Simulation summary

With optB88-vdW on rev-vdW-DF2 geometries, we obtain for an ordered monolayer of the amine C12H27N (R-NH2 → RNH2*, R = dodecyl) on bare ZnO(10-10) in the wurtzite structure (2-molecule cell, 3.98 molecules/nm²) (remark: not checked against measurements) a reaction energy per molecule (from the uncoated surface and the gas, negative if favourable) of -2.72 eV. Calculations on an ordered monolayer of the thiol C2H6S (R-SH → RS* + ½ H2, R = ethyl) on clean aluminum (111) surface (1-molecule cell, 3.63 molecules/nm²) with r²SCAN+rVV10 on rev-vdW-DF2 geometries (remark: not checked against measurements; a thicker slab binds a little more weakly) yield a reaction energy per molecule (from the uncoated surface and the gas, negative if favourable) of -1.28 eV. With optB88-vdW on rev-vdW-DF2 geometries, we obtain for an ordered monolayer of the carboxylic acid C13H23F3O2 (R-COOH → RCOO* + H*, R = 12,12,12-trifluorododecyl, H* on a surface anion) on unfunctionalized AlN(10-10) (2-molecule cell, 2.59 molecules/nm²) (remark: not checked against measurements) a reaction energy per molecule (from the uncoated surface and the gas, negative if favourable) of -5.93 eV. With rev-vdW-DF2, we obtain for an ordered monolayer of the sulfonic acid C8H18O3S (R-SO3H → RSO3* + H*, R = octyl, H* on a surface anion) on unfunctionalized GaN(10-10) (1-molecule cell, 3.04 molecules/nm²) (remark: not checked against measurements) a reaction energy per molecule (from the uncoated surface and the gas, negative if favourable) of -4.37 eV and a reaction energy per area (from the uncoated surface and the gas, negative if favourable) of -13.3 eV/nm². Calculations on an ordered monolayer of the phosphonic acid C11H23O3P (R-PO(OH)2 → RPO3H* + ½ H2, R = undec-10-enyl) on clean tantalum (110) surface (1-molecule cell, 4.35 molecules/nm²) with r²SCAN+rVV10 on rev-vdW-DF2 geometries (remark: not checked against measurements) yield a reaction energy per molecule (from the uncoated surface and the gas, negative if favourable) of -4.09 eV and a work function of the uncoated surface of 5.01 eV.